Calculated properties

crystal	space group	case	method	remark	result
tetragonal Th2Cu2Sn	P4/mbm	-	the RPA on the volume (on r2SCAN's orbitals)	-	volume in the random-phase approximation 22.60 Å^3/atom
Ti2Pd3	Cmcm	-	r2SCAN	-	formation energy -0.6 eV per atom
tetragonal LiCaH	P4/nmm	(110) surface	r2SCAN	-	work function 2.9 eV
hexagonal Ti5GaSn3	P63/mcm	-	r2SCAN	-	atomic volume 18 Å^3/atom
LiGaSi2O6	C2/c	-	r2SCAN	-	net magnetic moment μ 0.0 μB/atom
AlSbO3	R-3	-	r2SCAN	-	formation energy -2.4 eV per atom
trigonal AlSiCN	P3m1	-	r2SCAN, under hydrostatic pressure	-	hydrostatic bulk modulus 217 GPa
glaserite-type K3Na(SeO4)2	-	-	HSE06	-	computed lowest direct bandgap 5.96 eV
triclinic Ba4Fe4O11	P1	-	r2SCAN	not an altermagnet	current spin polarization P (maximized over direction) 0.00 %; maximal altermagnetic spin-splitting energy 0.00 eV; average altermagnetic (AM) splitting of opposite-spin bands 0.000 eV
tetragonal PtVO4	I41md	-	HSE06	-	computed electronic band gap 2.1 eV
double perovskite LiLa2MoO6	-	-	HSE06	-	formation energy -2.8 eV per atom
tetragonal HfSiS	P4/nmm	-	r2SCAN	-	net magnetic moment μ 0.0 μB/atom
orthorhombic NaPd5Si2	Immm	(110) surface	r2SCAN	-	work function 4.2 eV
orthorhombic Ti4TaB6	Amm2	-	r2SCAN	-	bulk modulus 242 GPa
tetragonal MnSn2O6	P42/mnm	-	HSE06	-	computed lowest direct bandgap 2.98 eV
TiNiAs	Pnma	-	r2SCAN+rVV10	-	ρ_calc 7.46 g/cc; signed distance to the hull of all other phases (positive above) -47 meV atom⁻¹; E_coh per atom 5.14 eV per atom; DOS at EF 0.65 per eV per atom
tetragonal Th3Al2C2	I4/mmm	-	r2SCAN	-	bulk modulus 102 GPa
monoclinic Ba3Fe2O6	P21/c	-	r2SCAN+U	-	bulk modulus 57 GPa
FeCo3Al2	P-3m1	-	r2SCAN	-	bulk modulus 192 GPa
monoclinic FeCo3B4	Pm	double counting: fixed, bands: r2scan, kelvin: 600	r2SCAN+DMFT at 600 K with a fixed double counting	-	magnetic-ion character at the poorer band edge in DMFT, set to 0 if gapless or if a wide band determines the gap 0.00 %
monoclinic AgZnAl	P21/m	-	r2SCAN	-	formation energy 0.0 eV per atom
K2TiS3	C2/c	-	r2SCAN	-	net magnetic moment μ 0.0 μB/atom
monoclinic AgZnGaTe3	Cm	-	r2SCAN	-	shear modulus μ 20 GPa; Young's modulus 52 GPa
B2 TiZn	Pm-3m	-	r2SCAN	-	formation energy -0.2 eV per atom